Formula; Symmetry; System; Functional; Remark; Result
plutonium platinum hydride (PuPtH6); R-3m; -; r²SCAN; -; "EFG tensor eigenvalue Vzz for Pt 2.07 ×10²¹ V/m²; asymmetry parameter η of the Pt EFG tensor 0.03"
Mn-Zn compound MnZn6; Fm-3m; -; r²SCAN + spin-orbit coupling; -; "MAE density -0.021 MJ/m³; magnetocrystalline anisotropy (MCA) -0.014 meV per magnetic atom"
Ir-Cu-Zn compound IrCu6Zn10; P-31m; 193Ir Mössbauer effect; r²SCAN; -; "quadrupole splitting (QS) at the Ir site 1.41 mm/s; EFG tensor eigenvalue Vzz for Ir 9.12 ×10²¹ V/m²; asymmetry parameter η of the Ir EFG tensor 0.00"
La-Cu-Au compound La2CuAu; Pmc21; 197Au Mössbauer effect; r²SCAN; -; "quadrupole splitting (QS) at the Au site -2.77 mm/s; EFG tensor eigenvalue Vzz for Au -25.3 ×10²¹ V/m²; asymmetry parameter η of the Au EFG tensor 0.44"
Nb-Mn-Zn compound Nb3Mn8Zn; Cm; -; r²SCAN; -; E_hull 104 meV atom⁻¹
ordered AgTe0.5S1.5; Cc; Ag–Te antisite pair, charge: 0; r²SCAN; -; close anti-site pair energy 1.96 eV
ordered In0.75Ga0.25P; P-43m; neutral gallium-site vacancy (V_Ga), Ga-rich; r²SCAN; ends as P on Ga's site beside a vacancy of P; E_f 3.96 eV
BaBi2B4O10; P21/c; Sn on Bi's site, site 4e at 0.27 0.65 0.63; r²SCAN with HSE06 band edges; -; PL FWHM (300 K, electron capture, initial charge 0) 0.76 eV
low clinoenstatite MgSiO3; -; nickel-on-magnesium substitution (Ni_Mg), site 4e at 0.25 0.65 0.47, in the growth that favours it most; r²SCAN with HSE06 band edges; further charges may be stable; "ΔEf(q = +2) with the Fermi energy at the VBM -1.53 eV; ΔEf(q = +1) with the Fermi energy at the VBM -1.18 eV; ΔEf(q = 0) with the Fermi energy at the VBM 0.13 eV"
PbCo(PO4)2; C2/m; -; r²SCAN+U; -; "computed smallest direct band-gap energy Eg,dir 1.23 eV; computed Eg^SOC 1.21 eV"
AlGaN2(10-10)–NbN interface; -; -; r²SCAN; -; γ_int 0.86 J/m²
low-pressure Mg3BN3; -; gadolinium-on-magnesium substitution (Gd_Mg), site 2b at 0 0 0.25; r²SCAN with HSE06 band edges; 4f levels left out; (+1/0) defect level above the top of the valence band 2.46 eV
Cd2OS; Cmc21; -; r²SCAN; -; "√⟨u_a²⟩ of S at 298 K 0.108 angstrom; square root of the b-axis mean-square displacement of S at 298 K 0.117 angstrom; root mean square atomic displacement (S, ∥ c, 298 K) 0.136 angstrom"
Ba-Ir-In compound BaIrIn; P21/c; 193Ir Mössbauer effect; r²SCAN; -; "quadrupole splitting (QS) at the Ir site 3.96 mm/s; EFG tensor eigenvalue Vzz for Ir 24.2 ×10²¹ V/m²; asymmetry parameter η of the Ir EFG tensor 0.61"
V-Au-Sn compound V6AuSn; Pm-3; 197Au Mössbauer effect; r²SCAN; -; "quadrupole splitting (QS) at the Au site 0.50 mm/s; EFG tensor eigenvalue Vzz for Au 4.74 ×10²¹ V/m²; asymmetry parameter η of the Au EFG tensor 0.00"
calcium zinc oxide (Ca5ZnO6); C2/m; native zinc interstitial (Zn_i), in the growth that favours it most; r²SCAN with HSE06 band edges; further charges may be stable; defect formation energy with EF halfway between the VBM and CBM 1.47 eV
Tl2Ce2PaS6; C2/m; -; r²SCAN+rVV10 shifted to the HSE06 gap; -; "zero-frequency electronic refractive index 2.32; high-frequency dielectric constant ε∞ 5.38; refractive index at 589 nm 2.60; birefringence Δn at long wavelengths 0.112; birefringence at 589 nm 0.307; threshold energy for direct absorption of 1 per micrometer 2.13 eV"
Mg3TiIr4; P4/mmm; -; r²SCAN; -; "magnitude of the Ir quadrupole coupling constant 86.8 MHz; highest zero-field quadrupole resonance frequency of the Ir nuclei 43.4 MHz"
cubic double perovskite Sr2AlNbO6; -; niobium-site vacancy (V_Nb); r²SCAN with HSE06 band edges; -; "(−1/−5) defect level above the top of the valence band 1.77 eV; (−1/−5) defect level below the bottom of the conduction band 2.75 eV"
BaAl2Ge2O8; C2/c; Ge on Al's site, site 8f at 0.08 0.13 0.53; r²SCAN with HSE06 band edges; -; "(+1/−1) defect level above the top of the valence band 4.72 eV; (+1/−1) defect level below the bottom of the conduction band 1.21 eV"
LiMnVO4; Cmcm; -; r²SCAN + spin-orbit coupling; -; "MAE density 0.0016 MJ/m³; magnetocrystalline anisotropy (MCA) 0.0008 meV per magnetic atom"
Sc-Ir-Zn compound Sc3Ir2Zn; Cmmm; -; r²SCAN; -; "EFG tensor eigenvalue Vzz for Ir -2.61 ×10²¹ V/m²; asymmetry parameter η of the Ir EFG tensor 0.03; magnitude of the Ir quadrupole coupling constant 51.5 MHz; highest zero-field quadrupole resonance frequency of the Ir nuclei 25.8 MHz"
yttrium aluminum oxide (Y3AlO); Cmcm; -; r²SCAN; -; magnetic moment per atom 0.00 μ_B/atom
cesium mercury palladium fluoride (CsHgPdF5); Imma; -; r²SCAN; -; "EFG tensor eigenvalue Vzz for Hg 13.5 ×10²¹ V/m²; asymmetry parameter η of the Hg EFG tensor 0.49"